DFT results

1. Ge₃Si₂C (P3m1): GFN1-xTB (tight binding) density of electronic states g(E) within roughly 0.4 eV on either side of the Fermi level 0.145 states/eV per atom
2. GaTe (R3m), nanosheet, 2L: DFT (LDA) (remark: doubtful) electron affinity 4.21 eV
3. CdZnTe₂(010) slab (Cm), thickness t = 8.8 Å: HSE06@PBE calculated VBM–CBM gap 2.29 eV
4. chalcopyrite MgSiN₂(110) slab (I-42d), thickness t = 8.1 Å: AM05 (remark: doubtful) electron affinity 3.38 eV
5. InGa₇As₈ (P1), neutral gallium vacancy (site 3 of 7), relative to the pure elements, supercell of 32 atoms: MACE-MPA-0 (machine-learned potential) E_form 2.46 eV
6. chalcopyrite CuGaSe₂(110) slab, thickness t = 6.0 Å: DFT-PBE average nearest-neighbor distance 2.399 angstrom, extent of the slab's atomic coordinates along the surface normal 4.623 angstrom, smallest interatomic separation 2.369 angstrom
7. Sc₂InN₃ (I4/mmm), carbon atom occupying a nitrogen lattice site (next to 4 In and 2 Sc), substituted fraction x = 1/15: DFT-PBE lattice parameter a 3.224 angstrom, c lattice constant 13.97 angstrom, ⟨d⟩ from the doped site to its 6 NNs 2.301 angstrom, ΔV/V (per-atom volumes) 0.745 %
8. Ge₂STe (Pm), neutral tellurium vacancy, calculated in a cell of 32 atoms: vdW-DF-cx calculated gap between the highest occupied and lowest unoccupied levels 0.188 eV